Calculated properties

formula & space group & case & functional & remark & result \\
\hline
orthorhombic ZrTa$_2$MoS$_8$ & #25 & - & hybrid DFT (HSE06) & - & highest spin magnetic moment among all atomic sites 0.423 Bohr magnetons \\
orthorhombic Sn$_3$Si$_6$C & #44 & - & PET-MAD-S 1.6 (machine-learned potential) & - & formation energy from the elements 0.4 eV per atom \\
Zr2AgAl2 & P4/mbm & - & hybrid DFT (HSE06) & - & density of electronic states g(E) within roughly 0.4 eV on either side of the Fermi level 0.363 states/eV per atom \\
tetragonal Ti$_2$NbSb & #123 & (110) surface, film thickness 7.3 Å & hybrid DFT (HSE06) & - & computed band gap E$_g$ 0.0 eV \\
L12 TaCo3 & Pm-3m & Bi substituting for Ta, 1 in 8 & rev-vdW-DF2 & doubtful: it includes the strain energy of another functional's geometry & substitution energy 3.1 eV \\
Ir2CoNi & - & (100) film, about 7 Å thick, with Pt for the outermost Co & DFT (r2SCAN) & - & net spin moment 0.5 μ_B/atom \\
cubic Y$_3$Al & #221 & (111) surface, film thickness 5.4 Å & DFT (r2SCAN) & - & E$_{vac}$ − E$_F$ 3.6 eV \\
trigonal Ba$_3$Zr$_2$PbO$_9$ & #164 & - & DFT (LDA) & - & computed band gap E$_g$ 3.0 eV \\
monoclinic Nb$_2$Sn$_2$Te$_3$S$_3$Se$_2$ & #8 & - & rev-vdW-DF2 & - & density of electronic states g(E) within roughly 0.4 eV on either side of the Fermi level 0.433 states/eV per atom; E$_{mix}$ (ref. NbSnS$_3$Se and NbSnTe$_3$Se, both Pm) 6.618 meV atom⁻¹ \\
scheelite-type yttrium orthovanadate & - & - & DFT (r2SCAN) & - & formation energy from the elements -3.3 eV per atom \\
stannite Cu2HgSnSe4 & I-42m & Pd substituting for Cu, 1 in 8 & DFT (r2SCAN) & - & substitution energy 0.7 eV \\
monoclinic Cu$_2$Bi$_5$O$_{12}$ & #12 & neutral vacant oxygen site (next to 1 Bi and 2 Cu), 38-atom simulation cell & DFT (LDA) & - & density of electronic states g(E) within roughly 0.4 eV on either side of the Fermi level 0.382 states/eV per atom; net spin magnetization integrated over the cell 0.000 Bohr magnetons; highest spin magnetic moment among all atomic sites 0.000 Bohr magnetons \\
tetragonal TaPd$_9$Ga$_2$ & #123 & neutral vacant tantalum site, vs. pure elements, 48 atoms/cell & DFT-PBEsol & doubtful & defect formation energy 3.9 eV \\
hexagonal ZrFeSb & #186 & (11$\bar{2}$0) surface, film thickness 6.5 Å & MACE-MPA-0 (machine-learned potential) & - & specific surface energy 1.3 J/m2 \\
orthorhombic La$_2$Pd$_3$AuSb$_4$ & #21 & substitutional lead on the antimony site (site 2 of 3), 1 out of 12 & r²SCAN+SOC & - & density of electronic states g(E) within roughly 0.4 eV on either side of the Fermi level 0.370 states/eV per atom \\
tetragonal Sr$_3$Au$_2$Sn & #123 & (110) surface, film thickness 10.7 Å & DFT-PBEsol & - & E$_{vac}$ − E$_F$ 2.7 eV \\